| Compound | Theory | N–N separation in the transition state of the bond undergoing scission [Å] | Rigid-slab imaginary frequency at the first-order saddle point, given as a positive number [cm⁻¹] | Q_ads^TS (Bader, net) [e] | Zero-point energy contribution to the forward activation barrier [eV] |
|---|---|---|---|---|---|
| N2* dissociation to 2 N* on Ru(10-11) | rev-vdW-DF2 | 1.83 | 573 | -1.25 | -0.05 |